r²SCAN+rVV10 gives MgZn2BeTe4 (space group I-4) a bulk modulus of 50 GPa.

r2SCAN predicts that Sr2HfO4 (space group Pbam, no. 55) has a bulk modulus of 122 GPa.

r2SCAN predicts that Ta2NbVC4 (space group Pmmn, no. 59) has a bulk modulus of 314 GPa.

PBEsol predicts that AcZrO2N (space group Pnma) has a bulk modulus of 178 GPa.

r²SCAN+rVV10 gives BaLa2Te4 (space group I-42d) a bulk modulus of 47 GPa.

r2SCAN predicts that ThAl4C4 (space group P2/m, no. 10) has a bulk modulus of 141 GPa.

r2SCAN gives Y2Ni17 (space group P63/mmc) a bulk modulus of 173 GPa.

r2SCAN gives Mn3Fe3BP2 (space group P-62m, no. 189) a bulk modulus of 199 GPa.

r²SCAN+rVV10 gives ThCo (space group P63/mmc, no. 194) a bulk modulus of 110 GPa.

r2SCAN predicts that Mo6Ni16As7 (space group Fm-3m) has a bulk modulus of 198 GPa.

r²SCAN+rVV10 gives AgIn5Te4Se4 (space group P-42m, no. 111) a bulk modulus of 31 GPa.

r2SCAN gives Zr3TaC4 (space group C2/m) a bulk modulus of 257 GPa.

r2SCAN gives Y2MgPdO6 (space group P21/c, no. 14) a bulk modulus of 176 GPa.

r2SCAN predicts that Li2Cu2SiTe3Se (space group Pmn21, no. 31) has a bulk modulus of 44 GPa.

r2SCAN predicts that Rb2NaYH6 (space group Fm-3m, no. 225) has a bulk modulus of 20 GPa.

r2SCAN predicts that ZrRhGe (space group Pnma, no. 62) has a bulk modulus of 178 GPa.

r²SCAN+U predicts that Ce7Y2Pt2Pa2O24 (space group Immm) has a bulk modulus of 184 GPa.

r²SCAN+rVV10 gives NaBiS2 (space group C2/c) a bulk modulus of 50 GPa.

r2SCAN gives Cs3RbSc12Hf8N24 (space group P-3m1) a bulk modulus of 167 GPa.

r2SCAN predicts that Ca4ZnSi3 (space group Imm2, no. 44) has a bulk modulus of 51 GPa.

r2SCAN gives ScHfCN (space group P4/nmm, no. 129) a bulk modulus of 228 GPa.

r2SCAN predicts that SnV(BO3)2 (space group R-3, no. 148) has a bulk modulus of 167 GPa.

r²SCAN+rVV10 predicts that Co3CuGa4 (space group Im-3m) has a bulk modulus of 171 GPa.

r2SCAN gives TiCoGa5 (space group P4/mbm, no. 127) a bulk modulus of 106 GPa.